Simulation summary

CuIn₂S₂Se₂ [C2, No. 5], neutral vacant Se site (Va_Se), 35-atom supercell, referenced to the pure elements | r²SCAN+D3(BJ)-ATM (remark: doubtful: it includes the strain energy of another functional's geometry) | defect formation enthalpy ΔH_f 1.04 eV